Calculated properties

- tungsten(VI) oxide (#14), substitutional Ru on the W site (Ru_W): DD-RSH-CAM (remark: a charge may not be stable; a lower state may be missing) lowest stable charge state -4 e
- W(110) (clean surface), tetrakis(ethylmethylamido)hafnium adsorbed on a full inhibitor layer of pyridine (bound by pyridine → C5H4N* + ½ H2; 4.7 per nm²), 1.48 nm² of surface per supercell: transition-state theory on optB88-vdW//r²SCAN+rVV10 (remark: not checked against measurements; with estimated vibrations) log10 k_des (k_des in s⁻¹) for desorption of the intact molecule at 150 °C 10.6, log10 k_des (k_des in s⁻¹) for desorption of the intact molecule at 250 °C 12.5
- dissociative electron ionisation of an isolated ZnCl2(PH3) molecule giving neutral ZnCl(PH3), Cl⁺ and 2 outgoing electrons: B2GP-PLYP-D3(BJ)//ωB97X-D3(BJ) (remark: not checked against measurements) thermodynamic threshold energy at 0 K 17.39 eV
- OSG (SiCOH) with one methyl group per three Si atoms (modeled as Si30C10O55H30), reaction Si-O + HCl → Si-Cl + H-O of one molecule with one Si-O bond, one site picked for a low-lying TS, d(Si–O) = 1.65 Å, ∠Si–O–Si = 122°, attacked Si bound to 3 O + 1 C, leaving O to 2 Si: r²SCAN+rVV10 (remark: the glass is a bond-switching model) ZPVE contribution to the reactant-complex energy (w.r.t. the infinitely separated molecule and glass) 0.05 eV, ZPVE contribution to the reaction energy ΔE_r (w.r.t. the gas-phase reactant and guest-free glass) 0.13 eV
- cobalt disilicide (#225), substrate-free layer, 0.61 nm thick, parallel to the (111) plane, 6 atomic layers thick, terminated on each side by Si 0.77 Å above the next Co plane before relaxation, ordered top-side H adsorption at 8.2×10¹⁴ atoms/cm²: PBEsol on rescaled r²SCAN geometries (remark: not checked against measurements) [E(slab + n H) − E(slab) − (n/2) E(H2)]/n without ZPE -0.46 eV
- reactant complex of the gas-phase protolysis MoO2Br2 + (CH3)2NNH2 → MoO2(CH3N(CH3)NH)Br + HBr, multiplicity: singlet: ωB97X-D3(BJ) entropy difference ΔS vs. free reactants (298 K, 1 bar) -188.9 J/(mol K), Hirshfeld group charge Q of the atoms originating from the first reactant -0.24 e
- GaN(0001)–Al2O3 interface structure, O atom (bonded to 2 Al at 1.81 to 1.90 Å and 1 Ga at 1.87 Å; 2.7 Å from the defect's centre; 0.8 Å into the amorphous Al2O3 from the interface at the Ga face (0001) of GaN) at an O vacancy (charge 0; 0.8 Å into the amorphous Al2O3 from the interface at the Ga face (0001) of GaN) in a stack: HSE06 ΔSCF (remark: atoms' shifts narrowly missed their lab check; one small model of the interface; the glass has partly ordered) O 1s core-level shift with respect to the mean binding energy in the interior of a-Al2O3 without the defect -0.84 eV
- (benzene)(1,3-cyclohexadiene)ruthenium adsorbed on bare Cu(111), molecular adsorption, coverage 1.14 nm⁻²: r²SCAN+rVV10 distortion energy of the surface on adsorption 0.02 eV, ΔE_def of the adsorbate 0.02 eV, interaction energy (E_int) of the distorted fragments, adsorbate and surface -0.98 eV, non-local van der Waals contribution to the adsorption energy -0.64 eV
- amorphous In-Ga-Zn oxide (In:Ga:Zn = 2:3:1), O atom (bonded to 1 In, 1 Ga and 2 Zn; 3.20 Å from the defect) at an O vacancy holding one H (charge -1; as H on metal; the missing O was bonded to 1 In, 2 Ga and 1 Zn; nearest metals Zn at 1.5 Å, Ga at 1.8 Å, Ga at 2.1 Å, Zn at 2.6 Å and In at 3.6 Å): LAK on r²SCAN geometries (remark: such values missed their lab check; a learned potential made the glass; metals trap two of the electrons, and in HSE06 such forms are almost never as stable as charge +1) nuclear quadrupole coupling constant C_Q of ¹⁷O 4.35 MHz
- a-InGaZnO (In:Ga:Zn = 3:1:1), O atom (neighbours Ga at 1.86 Å (which has 4 O), Ga at 2.06 Å (4 O), In at 2.18 Å (6 O), In at 2.33 Å (6 O); 2.35 Å from the defect) at an O vacancy (charge 0; the missing O was bonded to 1 In and 2 Ga; nearest metals Ga at 1.6 Å, In at 1.7 Å, Ga at 2.4 Å, Zn at 2.6 Å and In at 3.4 Å): HSE06 ΔSCF on r²SCAN geometries (remark: not checked against measurements; a learned potential made the glass) O 1s binding energy relative to the average for oxygen in the defect-free film 0.53 eV
- EtNH2 adsorbed on fluorinated monoclinic HfO2(-111), with 18.3 F per nm², molecular adsorption, coverage 0.76 nm⁻²: r²SCAN+rVV10 (remark: the surface is metastable, as it has a lower form; a bond of the surface opens) distortion energy of the surface on adsorption 0.69 eV, ΔE_def of the adsorbate 0.03 eV, interaction energy (E_int) of the distorted fragments, adsorbate and surface -2.44 eV, non-local van der Waals contribution to the adsorption energy -0.31 eV
- formation of Ta(HBr)(NH2)Br2* from Ta(NH3)Br3* on the N-terminated (10-11) facet of ε-phase TaN: rev-vdW-DF2 (remark: this method puts whole depositions too far uphill) reaction energy with each species adsorbed separately 1.46 eV
- CH2CNC* dissociation into CH2C* and CN* on Ru(0001): harmonic transition-state theory on RPBE//rev-vdW-DF2 lg(k_fwd/s⁻¹) at 200 °C 9.2, lg(k_fwd/s⁻¹) at 300 °C 10.0, lg(k_fwd/s⁻¹) at 400 °C 10.5, base-10 logarithm of the per-site reverse rate constant in s⁻¹ at 300 °C and unit coverages 1.6
- Ir(111) (clean surface), MoOCl4 adsorbed, 1.02 nm² of surface per supercell: r²SCAN+rVV10 (remark: a lower, reacted state exists; the adsorbed molecule has a nearly broken bond) E_ads of the molecule (negative = bound) -3.45 eV
- the aqueous oxidation of the Si-Si bond of Si(OH)-Si across the dimer of a nine-atom cage cut from Si(100) and capped with H (a cluster model of silicon) by peracetic acid, 3 further explicit waters, etchant at 1 mol/L, multistep oxidation: ωB97M-V/SMD//B3LYP-D4 (remark: this method missed its lab check) relative electronic energy of the pre-reactive complex (separated reactants set to zero) -48.5 kJ/mol, relative electronic energy of TS1 (Si–O formation and H transfer, separated reactants set to zero) 10.4 kJ/mol, electronic energy of INT (adduct) relative to infinitely separated reactants 4.4 kJ/mol, electronic energy of the second transition state relative to the separated reactants (Si-O forms, Si-Si breaks and O-O breaks) 13.5 kJ/mol, ΔE_elec of the product complex vs. separated reactants -562.1 kJ/mol
- fluorine substituting for oxygen in amorphous indium gallium zinc oxide (In:Ga:Zn = 1:1:2), charge -1, as a fluoride ion, with two electrons trapped near it, with F bonded to In at 2.06 Å, Zn at 2.17 Å, Zn at 2.21 Å: DFT-r2SCAN (remark: a learned potential made the glass; in a larger cell the conduction band may take its electrons; the ion has left its site, so it's more like an interstitial near a neutral vacancy) ω_max of the defect (harmonic, host fixed) 438 cm^-1, Bader charge on that F atom -0.78 e
- TiO2 (anatase), (112)-oriented film under -0.5% biaxial strain, space group C2/c: DFT (LDA) (remark: not checked against measurements) energy of the strained cell relative to the stress-free cell 1.1 meV per formula unit, ½(σ_11 + σ_22) in the film plane (positive when tensile) -1.1 GPa
- α-cristobalite SiO2(101) surface with 4.9 single silanol groups per nm², surface O atom (bonded to Si, and to Hf of the adsorbate; 0.1 Å above the adsorbate-free surface's top heavy atom) beside the adsorbed product of the step O-Hf(MeCp)2(OMe)* + H2O + H2O → O-Hf(MeCp)2(OH)* + MeOH + H2O (earlier: Hf(MeCp)2Me(OMe) binds at O-H and loses Me as CH4), coverage = 0.61/nm2: r²SCAN ΔSCF on r²SCAN+rVV10 geometries (remark: its lab check passed, but had no case like this; the product may have lower forms) O 1s core-level binding energy (CLBE, from the surface's pre-adsorption vacuum level, aligned to one measured peak) 536.46 eV, XPS chemical shift of O 1s from the substrate component -1.51 eV, initial-state O 1s chemical shift referenced to the substrate signal -0.76 eV, final-state contribution to the O 1s core-level shift relative to the substrate peak -0.75 eV
- amorphous In2O3, O atom (of a hydroxyl; neighbours In at 2.17 Å (which has 6 O), In at 2.35 Å (6 O); H at 0.995 Å; 0.99 Å from the defect) at interstitial H (charge +1; as a hydroxyl; nearest metals In at 2.4 Å, In at 2.4 Å, In at 2.8 Å, In at 2.9 Å and In at 3.3 Å): r²SCAN ΔSCF (remark: a learned potential made the glass; without the cell's charged background, about 0.2 eV higher per unit of positive charge) O 1s binding energy relative to the average for oxygen in the defect-free film 0.90 eV
- perovskite CaTiO3, (111) film clamped to the lattice of SrRuO3, space group Pc, pseudocubic axes a ≤ b ≤ c: r²SCAN+rVV10 (remark: not checked against measurements) unit-cell edge length a 3.844 Å, lattice parameter b 3.844 Å, lattice constant c 3.871 Å, V per formula unit 57.13 Å^3, mean bridging-anion bond angle between neighbouring octahedra 154.3 deg, maximum deviation of the cell angles from 90° 2.0 deg
- aqueous conversion of [TiO(C3H2O4)(OH)2]²⁻ (distorted square pyramidal, singlet, ligand bound by 2 carboxyl O) to [TiO(C3H2O4)(OH)2(H2O)]²⁻ (octahedral, singlet, ligand bound by 2 carboxyl O), balanced by liquid water; ligand, in any protonation state: malonate: ωB97M-V/SMD//B3LYP-D4 with no outer waters (remark: not checked against measurements) ΔG° at 25 °C 17.0 kJ/mol
- the aqueous oxidation of the Ge-H bond of GeH2(SiH3)-H (a cluster model of SiGe) by HO2⁻, 3 further explicit waters, etchant at 1 mol/L, one-step oxidation: LC-ωPBE-D3(BJ)/SMD//B3LYP-D4 (remark: this method missed its lab check) ΔG(separated reactants → reactant complex) at 25 °C 32.6 kJ/mol, free energy of activation (ΔG‡) measured from the separate reactants for rupture of the Ge-H and O-O bonds to give new Ge-O and H-O bonds at 25 °C 161.0 kJ/mol, G(product complex) − G(separated reactants) at 25 °C -334.8 kJ/mol
- δ-ZnCl2(100), reaction Zn(acac)* + Cl* + Hacac(g) → Zn(acac)2* + HCl(g) at a top Zn atom (originally bonded to 4 Cl), 1.82 nm² cell: ωB97M-V//r²SCAN+rVV10 (remark: not checked against measurements) reaction energy ΔE for taking up the ligand 0.49 eV
- alpha-Al2O3 (R-3c), interstitial Cu, in the lowest form on its migration path: DFT-r2SCAN (remark: not checked against measurements) Ω_rel for q = +1 with E_F at the valence-band maximum 11.0 Å^3, relaxation volume for q = +1, E_F at the CBM 18.9 Å^3
- the gas-phase ligand exchange WCl6 + Si2H6 → WHCl5 + SiH3SiH2Cl: CCSD(T)//ωB97X-D3(BJ) (remark: not checked against measurements) reaction enthalpy ΔH_r (298 K) -6.8 kJ/mol
- the second transition state in the aqueous cleavage of the Si-N bond of Si(OH)3-N(SiH3)2 (a cluster model of silicon nitride) by HF with acetic acid, 3 further explicit waters, etchant at 1 mol/L, its parts already together, associative path; at this point: 2 H transfers: ωB97M-V/SMD//B3LYP-D4 bond order (Wiberg) of the Si–N linkage to the departing fragment 0.53, IAO charge on the central Si atom 1.85 e, IAO-derived partial atomic charge on the N being displaced -1.29 e
- cubic BAs (F-43m), interstitial H: G₀W₀@r²SCAN + r²SCAN relaxation energies (remark: not converged with the cell's size; not checked against measurements) (+/0) thermodynamic transition level above the valence band edge 0.81 eV, (0/-) thermodynamic transition level above the valence band edge 1.11 eV
- gas-phase reaction SnMe3Et → SnHMe3 + C2H4: transition-state theory on CCSD(T)//PBE0-D3(BJ) (remark: not checked against measurements) log10[k∞(200 °C)/s⁻¹] -24.2, log10[k∞(300 °C)/s⁻¹] -17.6, log10[k∞(400 °C)/s⁻¹] -13.0
- Mo(110) (clean surface), reaction Mo(NtBu)2(NMe2)2 → Mo(NtBu)2(NMe2)* + NMe2* (Mo(NtBu)2(NMe2)2 = bis(tert-butylimido)bis(dimethylamido)molybdenum) at a full inhibitor layer of 3-hexyne (bound by hexyne → C6H9* + ½ H2; 3.3 per nm²), 1.54 nm² of surface per supercell: r²SCAN+rVV10 (remark: not checked against measurements; from a constrained structure, not a true saddle) transition-state energy relative to the separated reactants 3.19 eV, ΔE‡ (from the adsorbed state) 3.99 eV, E_TS(inhibited) − E_TS(uninhibited), each at its best site 7.84 eV
- a-InGaZnO (In:Ga:Zn = 4:1:1), O atom (bonded to 2 In and 2 Ga; 3.55 Å from the defect) at interstitial H (charge -1; as a hydroxyl; nearest metals Zn at 2.3 Å, In at 2.5 Å, In at 2.6 Å, In at 2.6 Å and In at 2.8 Å): LAK on r²SCAN geometries (remark: such values missed their lab check; a learned potential made the glass; it may ionize in a larger cell; metals trap two of the electrons, and in HSE06 such forms are almost never as stable as charge +1) nuclear quadrupole coupling constant C_Q of ¹⁷O -2.13 MHz
- amorphous In-Zn oxide (In:Zn = 5:1), O atom (bonded to 4 In; 3.35 Å from the defect) at an O vacancy holding two H (charge 0; as two H on metals; the missing O was bonded to 3 In; nearest metals In at 2.0 Å, In at 2.1 Å, In at 2.3 Å, In at 2.8 Å and In at 3.3 Å): DFT-r2SCAN (remark: such values missed their lab check; a learned potential made the glass; the sign means little, as η is near 1) nuclear quadrupole coupling constant C_Q of ¹⁷O -2.99 MHz, electric-field-gradient (EFG) asymmetry η 1
- rupture of the boron–oxygen bond of B(OH)2–OSi(OH)3, a molecular model of borosilicate glass, through H3O⁺-mediated acid hydrolysis in water, 1 further explicit water, etchant at 1 mol/L, associative path: ωB97M-V/C-PCM//B3LYP-D4 (remark: this method missed its lab check; with so few waters the separated reactants lie too high, so the etchant seems too reactive) ΔG(separated reactants → reactant complex) at 25 °C 22.5 kJ/mol, G(TS1) − G(separated reactants) for B–O formation at 25 °C 50.7 kJ/mol, ΔG(INT1, adduct) at 25 °C relative to separated reactants 41.4 kJ/mol, ΔG of the second intermediate vs. separated reactants (adduct, 25 °C) 66.3 kJ/mol, TS3 free energy vs. free reactants (H transfer with B-O bond rupture, 25 °C) 69.2 kJ/mol, G(product complex) − G(separated reactants) at 25 °C 31.4 kJ/mol